Relaxed structures from a DFT study of an N dangling bond (backed by three Ga) near the interface of HfO2 on GaN(0001)

They can include metastable forms and reference structures, such as a clean host or a free molecule. Learned potentials proposed many of the starting structures, and made any amorphous part.

A reaction's end (Ga75H5Hf36N75O73, charge +1), relaxed in r2SCAN:
264
Lattice="11.4785 0 0 -0.4415 11.47 0 0.3635 -0.1144 23.3649" pbc="T T T"
N 6.723 0.389 0.095
N 0.562 1.514 0.136
N 8.925 2.552 0.055
N 5.759 3.31 0.051
N 2.552 3.935 0.075
N 10.976 4.695 0.132
N 4.893 6.347 0.062
N 1.84 7.007 0.092
N 10.24 7.837 0.096
N 0.969 10.2 0.138
N 6.992 8.616 0.193
N 4.163 9.315 0.223
N 8.003 5.603 0.263
N 9.317 10.894 0.345
N 3.648 0.891 0.364
Ga 4.36 4.531 0.691
Ga 0.545 8.378 0.713
Ga 8.808 9.043 0.732
Ga 8.472 0.807 0.814
Ga 10.721 2.869 0.788
Ga 7.53 3.751 0.77
Ga 1.27 5.242 0.771
Ga 9.829 6.077 0.832
Ga 2.774 10.521 0.807
Ga 5.383 1.564 0.876
Ga 2.236 2.164 0.855
Ga 6.621 6.834 0.925
Ga 3.557 7.565 0.871
Ga 5.835 10.055 0.854
Ga -0.354 11.332 1.027
N 7.567 3.782 2.739
N 4.44 4.543 2.69
N 1.356 5.289 2.737
N 0.507 8.354 2.709
N 8.878 9.103 2.726
N 8.463 0.733 2.769
N 5.365 1.506 2.802
N 2.261 2.22 2.794
N 10.675 2.967 2.759
N 9.772 6.068 2.776
N 6.657 6.827 2.83
N 3.574 7.584 2.8
N 5.821 9.946 2.803
N 2.718 10.623 2.779
N -0.381 11.383 2.904
Ga 6.703 0.243 3.438
Ga 3.595 0.945 3.407
Ga 8.9 2.51 3.408
Ga 5.788 3.304 3.385
Ga 2.692 4.025 3.381
Ga 11.086 4.769 3.397
Ga 8.011 5.558 3.42
Ga 4.883 6.3 3.419
Ga 1.796 7.069 3.398
Ga 10.219 7.861 3.388
Ga 7.125 8.633 3.414
Ga 4.055 9.378 3.412
Ga 0.973 10.097 3.444
Ga 9.298 10.88 3.428
Ga 0.502 1.723 3.461
N 5.802 3.288 5.34
N 2.704 4.039 5.344
N 6.699 0.217 5.375
N 3.596 0.966 5.355
N 0.498 1.74 5.398
N 8.9 2.508 5.369
N 11.092 4.793 5.362
N 8.01 5.57 5.371
N 4.907 6.329 5.365
N 1.812 7.087 5.36
N 10.215 7.861 5.355
N 7.13 8.624 5.367
N 4.045 9.378 5.366
N 0.95 10.132 5.391
N 9.322 10.902 5.375
Ga 8.461 0.719 6.016
Ga 5.367 1.492 5.968
Ga 2.275 2.249 5.984
Ga 10.66 3.022 6.032
Ga 7.571 3.784 5.991
Ga 4.471 4.549 5.986
Ga 1.377 5.306 6.003
Ga 9.779 6.08 6.006
Ga 6.675 6.847 6.004
Ga 3.579 7.602 6
Ga 0.492 8.354 6.025
Ga 8.891 9.124 6.026
Ga 5.807 9.897 6.002
Ga 2.721 10.652 6.001
Ga 11.093 11.415 6.002
N 5.382 1.482 7.907
N 2.282 2.257 7.931
N 7.583 3.786 7.944
N 4.486 4.557 7.931
N 2.717 10.665 7.949
N 11.539 -0.03 7.955
N 8.47 0.712 7.968
N 10.674 3.035 8.005
N 1.382 5.319 7.973
N 9.777 6.089 7.972
N 6.674 6.861 7.965
N 3.577 7.611 7.963
N 0.487 8.367 7.984
N 8.895 9.14 7.982
N 5.803 9.898 7.951
Ga 3.622 0.989 8.543
Ga 5.804 3.26 8.531
Ga 6.691 0.206 8.579
Ga 0.535 1.738 8.597
Ga 8.895 2.495 8.578
Ga 2.727 4.037 8.551
Ga 11.097 4.837 8.637
Ga 8.002 5.584 8.577
Ga 4.905 6.341 8.593
Ga 1.818 7.106 8.613
Ga 7.128 8.649 8.629
Ga 4.043 9.395 8.592
Ga 0.941 10.168 8.572
Ga 9.356 10.914 8.638
Ga 10.196 7.868 8.652
N 6.704 0.2 10.525
N 3.652 1.004 10.472
N 5.813 3.246 10.46
N 2.764 4.035 10.493
N 7.979 5.587 10.529
N 4.03 9.411 10.549
N 0.937 10.19 10.511
N 0.571 1.759 10.575
N 8.9 2.484 10.551
N 4.88 6.351 10.565
N 1.798 7.113 10.602
N 10.187 7.877 10.615
N 7.121 8.675 10.581
N 9.384 10.927 10.604
N 11.109 4.858 10.653
Ga 7.549 3.783 11.034
Ga 8.45 0.669 11.146
Ga 2.375 2.263 11.132
Ga 10.681 3.029 11.067
Ga 4.53 4.523 11.12
Ga 6.669 6.896 11.135
Ga 0.468 8.443 11.136
Ga 2.71 10.713 11.085
Ga 5.406 1.484 11.172
Ga 1.471 5.278 11.152
Ga 3.566 7.653 11.191
Ga 5.775 9.936 11.246
Ga 11.581 -0.023 11.26
Ga 9.701 6.116 11.297
Ga 8.877 9.157 11.35
O 10.616 2.83 12.927
O 7.514 3.696 12.904
O 4.823 4.233 12.949
H 8.838 9.256 12.902
O 2.499 11.043 12.868
O 5.407 1.261 12.987
O 2.52 2.396 13.031
O 2.08 5.281 12.97
O 6.412 6.93 12.983
O 0.629 8.632 13.019
O 0.334 0.101 13.138
O 8.333 0.632 13.066
O 9.242 6.242 13.072
O 3.385 7.892 13.083
O 5.645 9.939 13.106
Hf 8.82 2.498 13.872
Hf 1.554 7.061 13.917
Hf 0.707 1.955 13.982
Hf 6.468 5.133 14.062
Hf 3.922 0.833 14.167
Hf 5.129 8.053 14.18
Hf 3.378 4.37 14.348
Hf 1.224 10.218 14.34
O 4.712 6.058 14.6
Hf 6.856 11.115 14.551
O 11.452 6.003 14.694
O 8.953 4.135 15.036
Hf 9.44 6.217 15.005
O 6.769 9.056 14.991
O 1.883 0.832 15.166
O 1.498 3.427 15.225
O 3.083 10.462 15.163
O 10.451 1.864 15.36
O 7.719 1.743 15.46
O 3.998 2.546 15.459
O 2.436 5.927 15.47
O 1.457 8.3 15.517
O 5.578 0.371 15.556
O 7.44 6.358 15.56
O 6.024 4.133 15.754
O 11.307 10.185 15.792
O 8.494 10.765 15.871
O 4.283 8.399 16.136
O 9.688 7.977 16.236
Hf 0.706 4.969 16.346
Hf 6.023 2.258 16.641
Hf 7.809 8.881 16.65
Hf 10.678 0.198 16.659
O 9.993 5.291 16.845
Hf 9.373 3.172 16.876
Hf 4.19 10.394 16.859
Hf 2.498 2.22 17.021
Hf 2.957 7.185 17.04
Hf -0.024 8.616 17.175
O 6.192 10.115 17.23
O 4.65 5.893 17.288
O 2.402 4.329 17.437
Hf 6.692 5.491 17.392
O 0.817 1.222 17.538
O 0.735 6.63 17.528
O 7.542 3.485 17.551
O 11.363 3.631 17.632
O 3.559 0.559 17.653
O 6.909 7.516 17.899
O 2.088 8.988 17.903
O 9.768 1.457 18.021
O 4.423 2.852 18.12
O 10.648 10.231 18.2
O 6.193 0.975 18.308
O 8.218 9.593 18.667
Hf 3.872 4.786 18.774
O 8.426 5.806 18.801
Hf 10.393 5.626 18.855
O 4.36 10.124 18.95
O 3.083 6.768 19.09
O 10.414 7.667 19.124
Hf 11.472 2.241 19.195
O 5.894 4.909 19.235
Hf 6.424 10.614 19.205
O 2.032 2.662 19.415
Hf 4.48 1.157 19.495
O 10.071 3.744 19.66
Hf 7.934 7.597 19.692
Hf 2.81 9.126 19.776
Hf 9.635 10.469 19.953
O 11.357 0.56 20.342
O 8.413 0.202 20.436
O 6.438 8.942 20.413
O 2.325 10.937 20.497
O 5.726 2.568 20.607
O 1.301 5.226 20.745
O 5.807 0.143 20.779
O 1.342 7.996 20.823
O 3.887 4.776 20.923
O 9.041 8.743 21.014
Hf 6.177 4.473 21.145
O 10.038 5.923 21.07
O 3.984 8.069 21.103
O 6.907 6.501 21.159
O 3.424 1.859 21.319
O 11.642 2.844 21.308
O 7.969 3.524 21.314
Hf 10.832 7.81 21.307
O 11.127 9.872 21.312
Hf 2.044 3.474 21.357
Hf 2.667 6.533 21.35
Hf 7.186 1.411 21.538
Hf 1.296 -0.093 21.713
Hf 9.98 3.96 21.692
H 4.176 2.217 21.816
Hf 5.79 8.052 22.05
H 8.273 5.734 22.638
H 4.049 0.716 22.715
H 9.753 10.789 22.697

A reaction's end (Ga75H5Hf36N75O73, charge +1), relaxed in r2SCAN under constraints:
264
Lattice="11.4785 0 0 -0.4415 11.47 0 0.3635 -0.1144 23.3649" pbc="T T T"
N 5.772 3.395 0.04
N 6.709 0.44 0.069
N 8.935 2.605 0.068
N 2.549 4.009 0.106
N 10.971 4.731 0.129
N 4.888 6.4 0.101
N 1.806 7.043 0.1
N 10.229 7.878 0.089
N 0.962 10.263 0.14
N 0.547 1.601 0.171
N 6.962 8.629 0.173
N 4.097 9.498 0.164
N 7.996 5.642 0.272
N 9.297 10.932 0.313
N 3.615 1.001 0.435
Ga 4.364 4.57 0.71
Ga 0.53 8.445 0.715
Ga 8.8 9.084 0.714
Ga 8.468 0.86 0.799
Ga 5.298 1.627 0.833
Ga 10.726 2.918 0.825
Ga 7.528 3.792 0.784
Ga 1.245 5.279 0.8
Ga 9.822 6.108 0.823
Ga 3.518 7.616 0.813
Ga 5.862 10.121 0.805
Ga 2.256 2.19 0.884
Ga 2.686 10.758 0.899
Ga 6.624 6.855 0.972
Ga -0.38 11.409 0.993
N 7.559 3.83 2.748
N 4.426 4.592 2.704
N 3.567 7.66 2.741
N 0.485 8.407 2.706
N 8.854 9.147 2.708
N 5.792 9.985 2.748
N 8.449 0.773 2.751
N 5.378 1.566 2.8
N 2.227 2.292 2.841
N 10.653 3.02 2.785
N 1.34 5.345 2.753
N 9.759 6.112 2.772
N 2.688 10.666 2.84
N 6.648 6.87 2.855
N 11.076 11.431 2.886
Ga 6.683 0.29 3.417
Ga 3.593 1.019 3.38
Ga 8.881 2.548 3.414
Ga 5.78 3.348 3.393
Ga 2.674 4.077 3.402
Ga 11.069 4.817 3.415
Ga 8.007 5.596 3.434
Ga 4.859 6.354 3.41
Ga 1.784 7.131 3.384
Ga 10.198 7.903 3.383
Ga 7.105 8.686 3.409
Ga 4.037 9.432 3.42
Ga 9.284 10.924 3.417
Ga 0.482 1.767 3.472
Ga 0.935 10.148 3.459
N 3.583 1.007 5.349
N 5.788 3.327 5.349
N 1.8 7.129 5.349
N 6.683 0.244 5.362
N 0.475 1.772 5.411
N 8.88 2.538 5.374
N 2.688 4.082 5.362
N 11.074 4.83 5.375
N 7.994 5.605 5.38
N 4.885 6.371 5.356
N 10.195 7.896 5.352
N 7.111 8.663 5.36
N 4.033 9.412 5.366
N 0.924 10.169 5.401
N 9.303 10.935 5.368
Ga 11.51 -0.02 6.011
Ga 8.44 0.748 6.014
Ga 5.351 1.524 5.962
Ga 2.259 2.281 5.979
Ga 10.641 3.054 6.038
Ga 7.555 3.815 5.999
Ga 4.457 4.587 5.988
Ga 1.361 5.347 6.006
Ga 9.762 6.116 6.014
Ga 6.656 6.883 6.001
Ga 3.562 7.639 6.005
Ga 0.473 8.388 6.024
Ga 8.872 9.159 6.026
Ga 5.792 9.933 6.008
Ga 2.703 10.694 5.99
N 5.368 1.502 7.906
N 2.262 2.278 7.93
N 7.569 3.806 7.95
N 4.472 4.582 7.933
N 2.699 10.686 7.942
N 11.516 -0.008 7.963
N 8.449 0.731 7.969
N 10.653 3.055 8.011
N 1.362 5.343 7.975
N 9.758 6.111 7.978
N 6.657 6.883 7.964
N 3.559 7.633 7.965
N 0.467 8.387 7.982
N 8.873 9.162 7.984
N 5.786 9.919 7.954
Ga 3.603 1.01 8.536
Ga 5.789 3.281 8.531
Ga 2.711 4.057 8.544
Ga 6.672 0.226 8.586
Ga 0.516 1.76 8.601
Ga 8.875 2.511 8.586
Ga 11.077 4.854 8.641
Ga 7.983 5.602 8.583
Ga 4.888 6.363 8.595
Ga 1.8 7.127 8.613
Ga 7.108 8.669 8.638
Ga 4.025 9.419 8.594
Ga 0.924 10.19 8.566
Ga 9.333 10.934 8.645
Ga 10.176 7.888 8.652
N 6.682 0.206 10.534
N 3.629 1.014 10.466
N 5.799 3.257 10.46
N 2.749 4.043 10.485
N 7.962 5.59 10.536
N 0.919 10.2 10.505
N 0.549 1.769 10.582
N 8.878 2.486 10.561
N 4.864 6.36 10.564
N 1.779 7.12 10.6
N 10.166 7.884 10.615
N 7.098 8.682 10.594
N 4.011 9.421 10.552
N 9.36 10.935 10.612
N 11.087 4.86 10.657
Ga 2.356 2.273 11.128
Ga 10.656 3.033 11.082
Ga 7.533 3.785 11.053
Ga 4.513 4.532 11.116
Ga 1.451 5.28 11.137
Ga 6.653 6.896 11.142
Ga 0.448 8.452 11.126
Ga 2.691 10.724 11.081
Ga 8.425 0.672 11.166
Ga 5.382 1.497 11.165
Ga 3.549 7.66 11.187
Ga 11.561 -0.019 11.256
Ga 9.684 6.12 11.299
Ga 5.752 9.945 11.267
Ga 8.859 9.163 11.356
O 10.582 2.801 12.942
O 7.501 3.665 12.926
O 4.803 4.218 12.944
H 8.835 9.246 12.908
O 2.493 11.031 12.868
O 5.37 1.277 12.974
O 2.497 2.398 13.03
O 2.052 5.26 12.954
O 6.4 6.884 12.989
O 0.616 8.628 13.005
O 0.32 0.082 13.136
O 8.296 0.603 13.094
O 9.236 6.211 13.079
O 3.378 7.861 13.081
O 5.613 9.929 13.131
Hf 8.798 2.461 13.908
Hf 1.529 7.044 13.887
Hf 0.689 1.93 13.98
Hf 6.441 5.091 14.089
Hf 3.918 0.823 14.168
Hf 5.132 8.028 14.167
Hf 3.342 4.337 14.325
Hf 1.223 10.198 14.331
O 4.701 6.016 14.625
Hf 6.864 11.082 14.611
O 11.439 5.975 14.686
Hf 9.428 6.158 15.009
O 6.813 8.996 14.951
O 8.934 4.083 15.079
O 1.875 0.808 15.156
O 1.481 3.398 15.226
O 3.078 10.438 15.169
O 10.454 1.837 15.387
O 2.415 5.91 15.435
O 7.738 1.676 15.517
O 3.981 2.535 15.451
O 1.449 8.267 15.488
O 5.555 0.382 15.565
O 7.432 6.309 15.571
O 6.049 4.07 15.793
O 11.325 10.155 15.803
O 8.545 10.712 15.853
O 4.299 8.37 16.106
O 9.702 7.925 16.216
Hf 0.701 4.954 16.333
Hf 7.847 8.833 16.607
Hf 10.702 0.166 16.67
Hf 6.02 2.21 16.713
Hf 9.387 3.124 16.923
O 10.007 5.231 16.854
Hf 4.182 10.383 16.854
Hf 2.497 2.217 17.005
Hf 3.01 7.125 16.991
O 6.243 10.155 17.116
Hf -0.001 8.582 17.165
O 4.66 5.847 17.316
O 2.427 4.354 17.386
Hf 6.691 5.432 17.416
O 0.836 1.185 17.538
O 7.547 3.397 17.605
O 11.421 3.599 17.638
O 0.71 6.586 17.557
O 3.517 0.492 17.693
O 6.941 7.484 17.881
O 2.056 8.895 17.863
O 9.819 1.408 18.071
O 4.453 2.831 18.086
O 10.663 10.191 18.21
O 6.04 0.846 18.439
O 8.222 9.58 18.633
Hf 3.812 4.735 18.813
O 8.446 5.746 18.799
O 4.443 9.739 18.825
Hf 10.437 5.583 18.861
O 3.145 6.752 19.092
O 10.322 7.628 19.119
Hf 6.374 10.5 19.124
Hf 11.559 2.231 19.195
O 5.872 4.813 19.236
O 2.252 2.572 19.257
Hf 4.18 1.234 19.56
O 10.074 3.682 19.631
Hf 8.036 7.582 19.616
Hf 2.858 8.892 19.702
Hf 9.665 10.493 19.952
O 8.282 0.14 20.427
O 11.385 0.586 20.377
O 6.483 8.849 20.387
O 2.423 10.675 20.438
O 1.532 5.045 20.551
O 5.592 2.407 20.678
O 1.347 7.824 20.811
O 5.585 -0.1 20.88
O 3.987 4.661 20.986
O 9.049 8.772 21.011
Hf 6.163 4.338 21.131
O 10.151 5.869 21.062
O 7.002 6.374 21.134
O 4.038 7.946 21.204
O 11.223 9.856 21.198
O 2.924 1.484 21.313
O 0.248 2.904 21.267
O 7.955 3.346 21.252
Hf 10.841 7.845 21.312
Hf 2.668 6.422 21.401
Hf 7.152 1.377 21.534
Hf 2.195 3.328 21.487
H 4.528 10.974 21.497
Hf 1.482 -0.051 21.669
Hf 10.02 3.905 21.669
Hf 5.943 7.839 21.974
H 4.325 9.683 22.547
H 8.258 5.75 22.642
H 9.765 10.843 22.666

A reaction's end (Ga75H5Hf36N75O73, charge +1), relaxed in r2SCAN:
264
Lattice="11.4785 0 0 -0.4415 11.47 0 0.3635 -0.1144 23.3649" pbc="T T T"
N 8.939 2.576 0.042
N 6.722 0.416 0.068
N 5.798 3.35 0.061
N 2.575 3.965 0.113
N 10.992 4.713 0.126
N 4.906 6.367 0.098
N 1.836 7.016 0.116
N 10.251 7.868 0.088
N 0.996 10.245 0.1
N 0.574 1.577 0.167
N 7.002 8.622 0.197
N 4.171 9.368 0.163
N 8.021 5.626 0.26
N 9.331 10.914 0.32
N 3.673 0.969 0.379
Ga 4.39 4.552 0.711
Ga 0.556 8.421 0.699
Ga 8.817 9.068 0.726
Ga 8.484 0.824 0.791
Ga 10.733 2.895 0.804
Ga 7.556 3.781 0.781
Ga 1.271 5.257 0.8
Ga 9.845 6.1 0.818
Ga 5.849 10.07 0.837
Ga 2.791 10.591 0.779
Ga 5.399 1.611 0.88
Ga 2.244 2.188 0.908
Ga 6.642 6.848 0.944
Ga 3.561 7.605 0.859
Ga -0.338 11.376 0.985
N 8.472 0.753 2.75
N 7.582 3.806 2.746
N 4.451 4.564 2.706
N 0.516 8.386 2.697
N 8.885 9.127 2.72
N 5.384 1.532 2.807
N 2.268 2.25 2.834
N 10.678 2.994 2.77
N 1.363 5.311 2.755
N 9.784 6.092 2.769
N 6.67 6.846 2.843
N 3.584 7.618 2.788
N 5.828 9.967 2.787
N 2.731 10.657 2.759
N -0.372 11.407 2.878
Ga 6.715 0.263 3.432
Ga 3.612 0.971 3.412
Ga 8.906 2.526 3.411
Ga 5.802 3.327 3.396
Ga 2.703 4.053 3.402
Ga 11.089 4.793 3.408
Ga 8.027 5.58 3.428
Ga 4.89 6.327 3.419
Ga 1.803 7.101 3.392
Ga 10.228 7.886 3.381
Ga 7.133 8.657 3.412
Ga 4.061 9.41 3.405
Ga 0.982 10.131 3.429
Ga 9.312 10.902 3.415
Ga 0.502 1.741 3.465
N 5.809 3.305 5.348
N 6.705 0.232 5.371
N 3.604 0.983 5.359
N 0.498 1.755 5.402
N 8.903 2.52 5.372
N 2.709 4.059 5.359
N 11.094 4.81 5.37
N 8.016 5.587 5.376
N 4.911 6.349 5.365
N 1.816 7.107 5.355
N 10.219 7.879 5.35
N 7.134 8.642 5.366
N 4.049 9.398 5.359
N 0.955 10.152 5.38
N 9.328 10.919 5.367
Ga 8.466 0.731 6.017
Ga 5.375 1.506 5.971
Ga 2.277 2.263 5.984
Ga 10.661 3.036 6.036
Ga 7.578 3.799 5.997
Ga 4.478 4.568 5.99
Ga 1.379 5.327 6.006
Ga 9.783 6.099 6.011
Ga 6.68 6.864 6.005
Ga 3.583 7.621 5.999
Ga 0.496 8.374 6.019
Ga 8.894 9.142 6.025
Ga 5.811 9.914 6.004
Ga 2.724 10.668 5.999
Ga 11.096 11.43 6.002
N 5.384 1.49 7.911
N 2.279 2.265 7.93
N 7.586 3.794 7.949
N 4.488 4.568 7.934
N 2.716 10.672 7.947
N 11.536 -0.021 7.956
N 8.468 0.719 7.971
N 10.671 3.042 8.01
N 1.379 5.329 7.975
N 9.776 6.099 7.975
N 6.675 6.871 7.968
N 3.577 7.622 7.962
N 0.485 8.378 7.979
N 8.892 9.151 7.983
N 5.803 9.907 7.953
Ga 3.619 0.997 8.54
Ga 5.807 3.27 8.533
Ga 2.727 4.045 8.547
Ga 6.691 0.213 8.587
Ga 0.532 1.747 8.601
Ga 8.892 2.5 8.587
Ga 11.093 4.843 8.64
Ga 8.001 5.591 8.584
Ga 4.905 6.352 8.595
Ga 1.817 7.117 8.61
Ga 7.126 8.658 8.637
Ga 4.043 9.405 8.597
Ga 0.94 10.178 8.569
Ga 9.353 10.923 8.645
Ga 10.194 7.877 8.651
N 6.697 0.2 10.536
N 3.642 1.007 10.467
N 5.812 3.252 10.461
N 2.761 4.037 10.487
N 7.975 5.585 10.537
N 0.932 10.194 10.508
N 0.562 1.762 10.581
N 8.89 2.48 10.562
N 4.876 6.355 10.565
N 1.793 7.115 10.598
N 10.181 7.877 10.614
N 7.113 8.677 10.593
N 4.026 9.414 10.554
N 9.375 10.931 10.614
N 11.099 4.855 10.656
Ga 2.369 2.267 11.13
Ga 10.669 3.028 11.079
Ga 7.545 3.781 11.053
Ga 4.526 4.527 11.117
Ga 1.463 5.277 11.137
Ga 6.666 6.892 11.142
Ga 0.462 8.446 11.128
Ga 2.704 10.716 11.085
Ga 8.439 0.666 11.172
Ga 5.396 1.491 11.163
Ga 3.561 7.654 11.191
Ga 11.575 -0.024 11.26
Ga 9.696 6.116 11.303
Ga 5.767 9.939 11.269
Ga 8.873 9.157 11.357
O 10.588 2.808 12.937
O 7.505 3.673 12.925
O 4.81 4.226 12.946
H 8.848 9.245 12.908
O 2.497 11.034 12.87
O 5.376 1.281 12.972
O 2.506 2.397 13.03
O 2.056 5.265 12.954
O 6.408 6.899 12.989
O 0.621 8.63 13.009
O 0.328 0.085 13.139
O 8.3 0.611 13.103
O 9.236 6.223 13.08
O 3.381 7.869 13.083
O 5.625 9.932 13.133
Hf 8.806 2.472 13.906
Hf 1.529 7.046 13.892
Hf 0.691 1.938 13.981
Hf 6.444 5.105 14.084
Hf 3.919 0.837 14.163
Hf 5.137 8.043 14.17
Hf 3.347 4.35 14.328
Hf 1.228 10.204 14.338
O 4.699 6.034 14.617
Hf 6.868 11.092 14.625
O 11.433 5.988 14.694
Hf 9.423 6.18 15.013
O 6.812 9.013 14.97
O 8.938 4.104 15.066
O 1.875 0.82 15.162
O 1.482 3.412 15.217
O 3.081 10.457 15.171
O 10.455 1.842 15.375
O 2.411 5.906 15.445
O 7.75 1.71 15.536
O 3.981 2.55 15.45
O 1.465 8.273 15.49
O 5.56 0.408 15.56
O 7.426 6.332 15.58
O 6.042 4.094 15.785
O 11.328 10.161 15.809
O 8.542 10.727 15.866
O 4.306 8.397 16.111
O 9.687 7.944 16.229
Hf 0.688 4.957 16.341
Hf 7.834 8.849 16.636
Hf 10.703 0.179 16.669
Hf 6.01 2.241 16.709
Hf 9.362 3.133 16.912
O 9.975 5.248 16.866
Hf 4.186 10.409 16.857
Hf 2.495 2.224 16.996
Hf 2.988 7.166 16.972
O 6.239 10.196 17.124
Hf -0.019 8.597 17.185
O 4.639 5.857 17.296
O 2.39 4.334 17.414
Hf 6.673 5.468 17.415
O 0.839 1.193 17.546
O 0.685 6.601 17.544
O 7.532 3.443 17.609
O 11.39 3.584 17.605
O 3.531 0.528 17.684
O 6.893 7.522 17.905
O 2.042 8.927 17.855
O 9.808 1.425 18.064
O 4.44 2.869 18.088
O 10.632 10.21 18.209
O 6.045 0.907 18.427
O 8.189 9.608 18.659
Hf 3.792 4.782 18.805
O 8.411 5.803 18.827
O 4.431 9.809 18.846
Hf 10.39 5.633 18.859
O 3.095 6.774 19.045
O 10.345 7.667 19.125
Hf 6.373 10.573 19.136
Hf 11.545 2.251 19.186
O 5.854 4.871 19.239
O 2.252 2.553 19.312
Hf 4.195 1.278 19.556
O 10.084 3.717 19.634
Hf 7.936 7.619 19.683
Hf 2.841 8.932 19.698
Hf 9.63 10.515 19.953
O 8.302 0.214 20.43
O 11.367 0.6 20.355
O 2.348 10.731 20.362
O 6.437 8.958 20.455
O 1.513 5.056 20.562
O 5.614 2.478 20.68
O 5.614 0.031 20.849
O 1.329 7.862 20.82
O 3.967 4.697 20.985
O 9.026 8.79 21.013
Hf 6.144 4.452 21.134
O 10.14 5.894 21.07
O 4 7.92 21.125
O 6.924 6.469 21.154
O 11.181 9.88 21.212
O 0.249 2.893 21.269
O 7.955 3.455 21.267
Hf 10.82 7.862 21.303
O 2.991 1.487 21.381
Hf 2.638 6.45 21.409
Hf 7.183 1.48 21.549
Hf 2.189 3.34 21.466
H 4.842 10.86 21.495
Hf 1.438 -0.051 21.631
Hf 10.027 3.933 21.667
Hf 5.808 7.996 22.055
H 8.276 5.743 22.633
H 3.969 0.984 22.729
H 9.79 10.803 22.673
